PET-OMAD-S (machine-learned potential) gives ordered Ga0.4Al0.6As0.4Sb0.4P0.2 [Cm] a bulk modulus B0 of 60 GPa.

MACE-MPA-0 (machine-learned potential) predicts that ordered Zr0.25Hf0.25Ti0.5N [C2/m] has a bulk modulus B0 of 252 GPa.

PBE predicts that Sc4O3Se3 [R32] has a bulk modulus B0 of 103 GPa.

PET-MAD-S 1.6+D3(BJ) (machine-learned potential) predicts that Sb4SeS3I4 [Pm] has a bulk modulus B0 of 21 GPa.

PBEsol predicts that SrCa4La3 [Im-3m] has a bulk modulus B0 of 23 GPa.

SevenNet-l3i5 (machine-learned potential) gives ordered In0.4Ga0.4Al0.2As [Cm] a bulk modulus B0 of 56 GPa.

PBEsol predicts that La3LuZr4O14 [R-3m] has a bulk modulus B0 of 171 GPa.

SevenNet-0 (machine-learned potential) gives Sb2ScFeO6 [R3m] (remark: not the ground state) a bulk modulus B0 of 69 GPa.

PET-MAD-S 1.6 (machine-learned potential) gives W2MoSi6 [C2/m] a bulk modulus B0 of 199 GPa.

PET-MAD-S 1.6 (machine-learned potential) predicts that PbHg2Zn3Se6 [Cm] has a bulk modulus B0 of 30 GPa.

r2SCAN gives ordered Cd0.75Zn0.25Se0.5Te0.5 [Cmm2] a bulk modulus B0 of 48 GPa.

PET-MAD-S 1.6 (machine-learned potential) gives Zn2Cd4Se3Te3 [Cm] a bulk modulus B0 of 45 GPa.